Calculations on a dilute solid solution of yttrium in Ti7SiN8 (Fm-3m) with r2SCAN (remark: it replaces Si) yield a heat of solution at saturation of -1.20 eV and a change of volume of 12.3 Å³ per solute atom.
With r2SCAN, we obtain for a dilute solid solution of iron in MnP-type platinum silicide (remark: it replaces Pt) a heat of solution at saturation of -0.16 eV, a change of volume of -6.9 Å³ per solute atom and a solute moment of 0.8 μB.
With r2SCAN, we obtain for a dilute solid solution of manganese in Zr3Se (Pnma) (remark: it replaces Se) a heat of solution at saturation of 0.75 eV, a change of volume of 4.2 Å³ per solute atom and a solute moment of 3.2 μB.
With r2SCAN, we obtain for a dilute solid solution of arsenic in Rh4Si5 (P2_1/m) (remark: it replaces Si) a heat of solution at saturation of 0.58 eV and a change of volume of 2.6 Å³ per solute atom.
Calculations on a dilute Cr solute in CaPt2 (P63/mmc) with r2SCAN (remark: it replaces Pt) yield a heat of solution at saturation of 0.15 eV, a change of volume of 0.0 Å³ per solute atom and a solute moment of 3.3 μB.
With r2SCAN, we obtain for a dilute solid solution of tungsten in Sc3Mg2In (P-3m1) (remark: it replaces In) a heat of solution at saturation of 0.50 eV and a change of volume of -6.9 Å³ per solute atom.
With r2SCAN, we obtain for a dilute Mg solute in SrNi4Sn2 (I4/mcm) (remark: it replaces Sr) a heat of solution at saturation of 0.51 eV and a change of volume of -9.4 Å³ per solute atom.
With r2SCAN, we obtain for a dilute solid solution of barium in TaW7 (P4/mmm) (remark: it replaces Ta) a heat of solution at saturation of 7.23 eV and a change of volume of 6.0 Å³ per solute atom.
With r2SCAN, we obtain for a dilute Mn solute in TaRu3 (P-6m2) (remark: it replaces Ta) a heat of solution at saturation of -0.85 eV, a change of volume of -5.1 Å³ per solute atom and a solute moment of 3.2 μB.
Calculations on a dilute Ir solute in NbAs (I41md) with r2SCAN (remark: it replaces Nb) yield a heat of solution at saturation of 2.31 eV and a change of volume of -2.7 Å³ per solute atom.
Calculations on a dilute solid solution of zinc in AlB2-type yttrium diboride (P6/mmm) with r2SCAN (remark: it replaces B) yield a heat of solution at saturation of 1.72 eV, a change of volume of 11.5 Å³ per solute atom and a strongest binding with a neighbouring vacancy of 0.62 eV.
Calculations on a dilute solid solution of germanium in delta-tungsten mononitride with r2SCAN (remark: it replaces W) yield a heat of solution at saturation of 1.28 eV and a change of volume of 3.8 Å³ per solute atom.
Calculations on a dilute solid solution of silicon in BaNi9As5 (P6_3/mmc) with r2SCAN (remark: it replaces As) yield a heat of solution at saturation of 0.12 eV and a change of volume of -2.6 Å³ per solute atom.
Calculations on a dilute solid solution of ruthenium in CuAu-type NiPt with r2SCAN (remark: it replaces Ni) yield a heat of solution at saturation of 0.42 eV, a change of volume of 3.7 Å³ per solute atom and a solute moment of 1.4 μB.
Calculations on a dilute Au solute in Sr2Bi2Ti2OF2 (I4/mmm) with r2SCAN (remark: it replaces O) yield a heat of solution at saturation of 0.45 eV and a change of volume of 33.1 Å³ per solute atom.
With r2SCAN, we obtain for a dilute solid solution of phosphorus in LaRh2Ge2 (I4/mmm) (remark: it replaces Ge) a heat of solution at saturation of 0.16 eV and a change of volume of -4.1 Å³ per solute atom.
With r2SCAN, we obtain for a dilute As solute in BaRu2Ge2 (Fddd) (remark: it replaces Ge) a heat of solution at saturation of 0.00 eV and a change of volume of -1.1 Å³ per solute atom.
With r2SCAN, we obtain for dilute N(O) in GdFeO3-type SRO a heat of solution at saturation of 0.67 eV and a change of volume of 0.1 Å³ per solute atom.
With r2SCAN, we obtain for a dilute solid solution of platinum in cubic titanium trialuminide (remark: it replaces Al) a heat of solution at saturation of -0.30 eV and a change of volume of -2.7 Å³ per solute atom.
With r2SCAN, we obtain for a dilute solid solution of cobalt in orthorhombic ditungsten carbide (remark: it replaces W) a heat of solution at saturation of 1.00 eV, a change of volume of -3.1 Å³ per solute atom and a solute moment of 1.4 μB.
Calculations on a dilute solid solution of gallium in TaMoN (P4/nmm) with r2SCAN (remark: it replaces Ta) yield a heat of solution at saturation of 1.83 eV and a change of volume of 0.5 Å³ per solute atom.
With r2SCAN, we obtain for a dilute solid solution of copper in TaSiAs (P4/nmm) (remark: it replaces Si) a heat of solution at saturation of 0.27 eV and a change of volume of -1.6 Å³ per solute atom.
With r2SCAN, we obtain for a dilute solid solution of platinum in SrAg4Sb2 (R-3m) (remark: it replaces Ag) a heat of solution at saturation of 1.09 eV and a change of volume of -4.5 Å³ per solute atom.
With r2SCAN, we obtain for a dilute solid solution of manganese in SrPtIn (Pnma) (remark: it replaces In) a heat of solution at saturation of 0.33 eV, a change of volume of -4.4 Å³ per solute atom and a solute moment of 4.3 μB.